DFT results

tetragonal (P42/nmc) HfO2 with Mg on 3.12% of the cation sites and compensating vacancies on 1.56% of the O sites (clamped to the polar phase's (001) plane at -1% biaxial strain, in its own lowest orientation, one quasi-random Hf31MgO63 cell) was studied in HSE06 on r²SCAN+rVV10 geometries (remark: not checked against measurements; the tetragonal cell is distorted, and is tetragonal only on average), where its highest occupied level relative to that of the polar Pca2_1 film, aligned at the anions equals -0.10 eV and its E$_{CBM}$ − E$_{CBM}$(polar Pca21 film), aligned at the anions equals 0.52 eV.
Within HSE06 on r²SCAN+rVV10 geometries, tetragonal (P42/nmc) Hf0.5Zr0.5O2 with Ce on 6.25% of the cation sites (clamped to the polar phase's (001) plane at -2% biaxial strain, in its own lowest orientation, one quasi-random Hf15Zr15Ce2O64 cell) (remark: not checked against measurements) is found to have a highest occupied level relative to that of the polar Pca2_1 film, aligned at the anions of -0.17 eV and an E$_{CBM}$ − E$_{CBM}$(polar Pca21 film), aligned at the anions of 0.03 eV.
Within HSE06 on r²SCAN+rVV10 geometries, Pca2₁ ZrO$_2$ with 6.25% Gd on cation sites, compensated by vacancies on 1.56% of O sites (epitaxial constraint: polar phase (001), biaxial strain +3%, orientation of lowest energy for this phase, 1 SQS, Zr$_{30}$Gd$_2$O$_{63}$) (remark: not checked against measurements; 4f levels left out) is found to have a highest occupied level relative to that of the polar Pca2_1 film, aligned at the anions of -0.02 eV and an E$_{CBM}$ − E$_{CBM}$(polar Pca21 film), aligned at the anions of 0.03 eV.
lanthanum-doped tetragonal Hf$_{0.5}$Zr$_{0.5}$O$_2$ (space group P42/nmc) with La on 6.25% of its cation sites and compensating vacancies on 1.56% of its O sites (epitaxial constraint: polar phase (001), biaxial strain -3%, orientation of lowest energy for this phase, 1 SQS, Hf$_{15}$Zr$_{15}$La$_2$O$_{63}$) was studied in HSE06 on r²SCAN+rVV10 geometries (remark: not checked against measurements; the tetragonal cell is distorted, and is tetragonal only on average), where its highest occupied level relative to that of the polar Pca2_1 film, aligned at the anions equals -0.13 eV and its E$_{CBM}$ − E$_{CBM}$(polar Pca21 film), aligned at the anions equals 0.25 eV.
barium-doped tetragonal HfO$_2$ (space group P42/nmc) with Ba on 3.12% of its cation sites and compensating vacancies on 1.56% of its O sites (epitaxial constraint: polar phase (001), biaxial strain +2%, orientation of lowest energy for this phase, 1 SQS, Hf$_{31}$BaO$_{63}$) was studied in HSE06 on r²SCAN+rVV10 geometries (remark: not checked against measurements; the tetragonal cell is distorted, and is tetragonal only on average), where its highest occupied level relative to that of the polar Pca2_1 film, aligned at the anions equals -0.04 eV and its E$_{CBM}$ − E$_{CBM}$(polar Pca21 film), aligned at the anions equals 0.33 eV.
Within HSE06 on r²SCAN+rVV10 geometries, orthorhombic HfO$_2$ (space group Pbca, antipolar) (coherent with the (111) plane of the polar phase at -2% biaxial strain, in its own most stable orientation) (remark: not checked against measurements) is found to have a highest occupied level relative to that of the polar Pca2_1 film, aligned at the anions of -0.13 eV and an E$_{CBM}$ − E$_{CBM}$(polar Pca21 film), aligned at the anions of -0.19 eV.
antipolar orthorhombic (Pbca) ZrO2 with Ca on 3.12% of the cation sites and compensating vacancies on 1.56% of the O sites (clamped to the polar phase's (111) plane at -1% biaxial strain, in its own lowest orientation, one quasi-random Zr31CaO63 cell) was studied in HSE06 on r²SCAN+rVV10 geometries (remark: not checked against measurements), where its highest occupied level relative to that of the polar Pca2_1 film, aligned at the anions equals -0.12 eV and its E$_{CBM}$ − E$_{CBM}$(polar Pca21 film), aligned at the anions equals 0.06 eV.
Within HSE06 on r²SCAN+rVV10 geometries, Pca2₁ Hf$_{0.5}$Zr$_{0.5}$O$_2$ with 3.12% Ca on cation sites, compensated by vacancies on 1.56% of O sites (epitaxial constraint: polar phase (111), biaxial strain -2%, orientation of lowest energy for this phase, 1 SQS, Zr$_{16}$Hf$_{15}$CaO$_{63}$) (remark: not checked against measurements) is found to have a highest occupied level relative to that of the polar Pca2_1 film, aligned at the anions of 0.00 eV and an E$_{CBM}$ − E$_{CBM}$(polar Pca21 film), aligned at the anions of 0.00 eV.
aluminum-doped tetragonal Hf$_{0.5}$Zr$_{0.5}$O$_2$ (space group P42/nmc) with Al on 6.25% of its cation sites and compensating vacancies on 1.56% of its O sites (epitaxial constraint: polar phase (111), biaxial strain -1%, orientation of lowest energy for this phase, 1 SQS, Hf$_{15}$Zr$_{15}$Al$_2$O$_{63}$) was studied in HSE06 on r²SCAN+rVV10 geometries (remark: not checked against measurements; the tetragonal cell is distorted, and is tetragonal only on average), where its highest occupied level relative to that of the polar Pca2_1 film, aligned at the anions equals -0.13 eV and its E$_{CBM}$ − E$_{CBM}$(polar Pca21 film), aligned at the anions equals 0.33 eV.
P42/nmc-phase HfO$_2$ with 1.56% O-site vacancies left uncompensated (clamping: polar-phase (001) plane at -2% biaxial strain, orientation: lowest in energy for this phase, cell: Hf$_{32}$O$_{63}$) was studied in HSE06 on r²SCAN+rVV10 geometries (remark: not checked against measurements), where its highest occupied level relative to that of the polar Pca2_1 film, aligned at the anions equals 0.18 eV and its E$_{CBM}$ − E$_{CBM}$(polar Pca21 film), aligned at the anions equals -0.03 eV.
cerium-doped o-HfO$_2$ (Pbcn), dopant content 6.25% of cation sites (epitaxial constraint: polar phase (001), biaxial strain +2%, orientation of lowest energy for this phase, 1 SQS, Hf$_{30}$Ce$_2$O$_{64}$) was studied in HSE06 on r²SCAN+rVV10 geometries (remark: not checked against measurements), where its highest occupied level relative to that of the polar Pca2_1 film, aligned at the anions equals -0.16 eV and its E$_{CBM}$ − E$_{CBM}$(polar Pca21 film), aligned at the anions equals -0.21 eV.
Pca2₁ HfO$_2$ with 3.12% Ca on cation sites, compensated by vacancies on 1.56% of O sites (epitaxial constraint: polar phase (111), biaxial strain +1%, orientation of lowest energy for this phase, 1 SQS, Hf$_{31}$CaO$_{63}$) was studied in HSE06 on r²SCAN+rVV10 geometries (remark: not checked against measurements), where its highest occupied level relative to that of the polar Pca2_1 film, aligned at the anions equals 0.00 eV and its E$_{CBM}$ − E$_{CBM}$(polar Pca21 film), aligned at the anions equals 0.00 eV.
Within HSE06 on r²SCAN+rVV10 geometries, orthorhombic antipolar Hf$_{0.5}$Zr$_{0.5}$O$_2$ (space group No. 61, Pbca) containing gadolinium on 6.25% of its cation sites and charge-balancing oxygen vacancies on 1.56% of its O sites (epitaxial constraint: polar phase (111), biaxial strain +2%, orientation of lowest energy for this phase, 1 SQS, Hf$_{15}$Zr$_{15}$Gd$_2$O$_{63}$) (remark: not checked against measurements; 4f levels left out) is found to have a highest occupied level relative to that of the polar Pca2_1 film, aligned at the anions of -0.07 eV and an E$_{CBM}$ − E$_{CBM}$(polar Pca21 film), aligned at the anions of 0.19 eV.
Within HSE06 on r²SCAN+rVV10 geometries, vacancy-compensated Ga-doped Hf$_{0.5}$Zr$_{0.5}$O$_2$ (monoclinic, P21/c) with 6.25% Ga on cation sites and 1.56% vacancies on O sites (epitaxial constraint: polar phase (111), biaxial strain -1%, orientation of lowest energy for this phase, 1 SQS, Hf$_{15}$Zr$_{15}$Ga$_2$O$_{63}$) (remark: not checked against measurements; the monoclinic phase is strongly distorted) is found to have a highest occupied level relative to that of the polar Pca2_1 film, aligned at the anions of -0.17 eV and an E$_{CBM}$ − E$_{CBM}$(polar Pca21 film), aligned at the anions of 0.38 eV.
titanium-doped o-HfO$_2$ (Pbcn), dopant content 6.25% of cation sites (epitaxial constraint: polar phase (111), biaxial strain +3%, orientation of lowest energy for this phase, 1 SQS, Hf$_{30}$Ti$_2$O$_{64}$) was studied in HSE06 on r²SCAN+rVV10 geometries (remark: not checked against measurements), where its highest occupied level relative to that of the polar Pca2_1 film, aligned at the anions equals -0.26 eV and its E$_{CBM}$ − E$_{CBM}$(polar Pca21 film), aligned at the anions equals 0.24 eV.
vacancy-compensated Sc-doped HfO$_2$ (monoclinic, P21/c) with 6.25% Sc on cation sites and 1.56% vacancies on O sites (epitaxial constraint: polar phase (001), biaxial strain -3%, orientation of lowest energy for this phase, 1 SQS, Hf$_{30}$Sc$_2$O$_{63}$) was studied in HSE06 on r²SCAN+rVV10 geometries (remark: not checked against measurements), where its highest occupied level relative to that of the polar Pca2_1 film, aligned at the anions equals -0.16 eV and its E$_{CBM}$ − E$_{CBM}$(polar Pca21 film), aligned at the anions equals 0.09 eV.
polar orthorhombic (Pca21) ZrO2 with Ti on 6.25% of the cation sites (clamped to the polar phase's (111) plane at 0% biaxial strain, in its own lowest orientation, one quasi-random Zr30Ti2O64 cell) was studied in HSE06 on r²SCAN+rVV10 geometries (remark: not checked against measurements), where its highest occupied level relative to that of the polar Pca2_1 film, aligned at the anions equals 0.00 eV and its E$_{CBM}$ − E$_{CBM}$(polar Pca21 film), aligned at the anions equals 0.00 eV.
Within HSE06 on r²SCAN+rVV10 geometries, Ti-doped t-Hf$_{0.5}$Zr$_{0.5}$O$_2$ (P42/nmc, 6.25% Ti on cation sites) (epitaxial constraint: polar phase (001), biaxial strain +1%, orientation of lowest energy for this phase, 1 SQS, Hf$_{15}$Zr$_{15}$Ti$_2$O$_{64}$) (remark: not checked against measurements; the tetragonal cell is distorted, and is tetragonal only on average) is found to have a highest occupied level relative to that of the polar Pca2_1 film, aligned at the anions of -0.15 eV and an E$_{CBM}$ − E$_{CBM}$(polar Pca21 film), aligned at the anions of 0.37 eV.
Within HSE06 on r²SCAN+rVV10 geometries, Pca2₁ ZrO$_2$ with 3.12% Ba on cation sites, compensated by vacancies on 1.56% of O sites (epitaxial constraint: polar phase (111), biaxial strain -1%, orientation of lowest energy for this phase, 1 SQS, Zr$_{31}$BaO$_{63}$) (remark: not checked against measurements) is found to have a highest occupied level relative to that of the polar Pca2_1 film, aligned at the anions of 0.00 eV and an E$_{CBM}$ − E$_{CBM}$(polar Pca21 film), aligned at the anions of 0.00 eV.
Hf$_{0.5}$Zr$_{0.5}$O$_2$ with the tetragonal P42/nmc structure (epitaxial constraint: polar phase (111), biaxial strain -3%, orientation of lowest energy for this phase, 1 SQS, Hf$_{16}$Zr$_{16}$O$_{64}$) was studied in HSE06 on r²SCAN+rVV10 geometries (remark: not checked against measurements; the tetragonal cell is distorted, and is tetragonal only on average), where its highest occupied level relative to that of the polar Pca2_1 film, aligned at the anions equals -0.26 eV and its E$_{CBM}$ − E$_{CBM}$(polar Pca21 film), aligned at the anions equals 0.13 eV.
monoclinic (P21/c) HfO2 with Si on 6.25% of the cation sites (clamped to the polar phase's (111) plane at 0% biaxial strain, in its own lowest orientation, one quasi-random Hf30Si2O64 cell) was studied in HSE06 on r²SCAN+rVV10 geometries (remark: not checked against measurements; the monoclinic phase is strongly distorted), where its highest occupied level relative to that of the polar Pca2_1 film, aligned at the anions equals -0.05 eV and its E$_{CBM}$ − E$_{CBM}$(polar Pca21 film), aligned at the anions equals -0.01 eV.
Within HSE06 on r²SCAN+rVV10 geometries, orthorhombic ZrO$_2$ (space group Pbca, antipolar) (coherent with the (111) plane of the polar phase at +2% biaxial strain, in its own most stable orientation) (remark: not checked against measurements) is found to have a highest occupied level relative to that of the polar Pca2_1 film, aligned at the anions of -0.07 eV and an E$_{CBM}$ − E$_{CBM}$(polar Pca21 film), aligned at the anions of -0.26 eV.
vacancy-compensated Y-doped Hf$_{0.5}$Zr$_{0.5}$O$_2$ (monoclinic, P21/c) with 6.25% Y on cation sites and 1.56% vacancies on O sites (epitaxial constraint: polar phase (001), biaxial strain -2%, orientation of lowest energy for this phase, 1 SQS, Hf$_{15}$Zr$_{15}$Y$_2$O$_{63}$) was studied in HSE06 on r²SCAN+rVV10 geometries (remark: not checked against measurements), where its highest occupied level relative to that of the polar Pca2_1 film, aligned at the anions equals -0.10 eV and its E$_{CBM}$ − E$_{CBM}$(polar Pca21 film), aligned at the anions equals 0.26 eV.
vacancy-compensated Al-doped HfO$_2$ (monoclinic, P21/c) with 6.25% Al on cation sites and 1.56% vacancies on O sites (epitaxial constraint: polar phase (001), biaxial strain +2%, orientation of lowest energy for this phase, 1 SQS, Hf$_{30}$Al$_2$O$_{63}$) was studied in HSE06 on r²SCAN+rVV10 geometries (remark: not checked against measurements), where its highest occupied level relative to that of the polar Pca2_1 film, aligned at the anions equals 0.10 eV and its E$_{CBM}$ − E$_{CBM}$(polar Pca21 film), aligned at the anions equals 0.51 eV.
vacancy-compensated Sr-doped HfO$_2$ (monoclinic, P21/c) with 3.12% Sr on cation sites and 1.56% vacancies on O sites (epitaxial constraint: polar phase (111), biaxial strain +2%, orientation of lowest energy for this phase, 1 SQS, Hf$_{31}$SrO$_{63}$) was studied in HSE06 on r²SCAN+rVV10 geometries (remark: not checked against measurements), where its highest occupied level relative to that of the polar Pca2_1 film, aligned at the anions equals -0.05 eV and its E$_{CBM}$ − E$_{CBM}$(polar Pca21 film), aligned at the anions equals -0.06 eV.
Si-doped antipolar orthorhombic Pbca Hf$_{0.5}$Zr$_{0.5}$O$_2$ with 6.25% of the cation sites occupied by Si (epitaxial constraint: polar phase (001), biaxial strain -3%, orientation of lowest energy for this phase, 1 SQS, Hf$_{15}$Zr$_{15}$Si$_2$O$_{64}$) was studied in HSE06 on r²SCAN+rVV10 geometries (remark: not checked against measurements), where its highest occupied level relative to that of the polar Pca2_1 film, aligned at the anions equals 0.04 eV and its E$_{CBM}$ − E$_{CBM}$(polar Pca21 film), aligned at the anions equals -0.28 eV.
Within HSE06 on r²SCAN+rVV10 geometries, antipolar orthorhombic (Pbca) ZrO2 with Ge on 6.25% of the cation sites (clamped to the polar phase's (001) plane at 0% biaxial strain, in its own lowest orientation, one quasi-random Zr30Ge2O64 cell) (remark: not checked against measurements) is found to have a highest occupied level relative to that of the polar Pca2_1 film, aligned at the anions of 0.13 eV and an E$_{CBM}$ − E$_{CBM}$(polar Pca21 film), aligned at the anions of -0.38 eV.
yttrium-doped tetragonal ZrO$_2$ (space group P42/nmc) with Y on 6.25% of its cation sites and compensating vacancies on 1.56% of its O sites (epitaxial constraint: polar phase (111), biaxial strain +2%, orientation of lowest energy for this phase, 1 SQS, Zr$_{30}$Y$_2$O$_{63}$) was studied in HSE06 on r²SCAN+rVV10 geometries (remark: not checked against measurements; the tetragonal cell is distorted, and is tetragonal only on average), where its highest occupied level relative to that of the polar Pca2_1 film, aligned at the anions equals -0.07 eV and its E$_{CBM}$ − E$_{CBM}$(polar Pca21 film), aligned at the anions equals 0.63 eV.
Hf$_{0.5}$Zr$_{0.5}$O$_2$ in the polar orthorhombic phase (space group Pca2_1, No. 29) with uncompensated V_O on 1.56% of O sites (epitaxial constraint: polar phase (001), biaxial strain -2%, orientation of lowest energy for this phase, 1 SQS, Hf$_{16}$Zr$_{16}$O$_{63}$) was studied in HSE06 on r²SCAN+rVV10 geometries (remark: not checked against measurements), where its highest occupied level relative to that of the polar Pca2_1 film, aligned at the anions equals 0.02 eV and its E$_{CBM}$ − E$_{CBM}$(polar Pca21 film), aligned at the anions equals -0.08 eV.
Within HSE06 on r²SCAN+rVV10 geometries, orthorhombic antipolar ZrO$_2$ (space group No. 61, Pbca) containing magnesium on 3.12% of its cation sites and charge-balancing oxygen vacancies on 1.56% of its O sites (epitaxial constraint: polar phase (001), biaxial strain -2%, orientation of lowest energy for this phase, 1 SQS, Zr$_{31}$MgO$_{63}$) (remark: not checked against measurements) is found to have a highest occupied level relative to that of the polar Pca2_1 film, aligned at the anions of -0.14 eV and an E$_{CBM}$ − E$_{CBM}$(polar Pca21 film), aligned at the anions of -0.06 eV.
tetragonal (P42/nmc) Hf0.5Zr0.5O2 with Sc on 6.25% of the cation sites and compensating vacancies on 1.56% of the O sites (clamped to the polar phase's (111) plane at +1% biaxial strain, in its own lowest orientation, one quasi-random Hf15Zr15Sc2O63 cell) was studied in HSE06 on r²SCAN+rVV10 geometries (remark: not checked against measurements), where its highest occupied level relative to that of the polar Pca2_1 film, aligned at the anions equals -0.03 eV and its E$_{CBM}$ − E$_{CBM}$(polar Pca21 film), aligned at the anions equals 0.50 eV.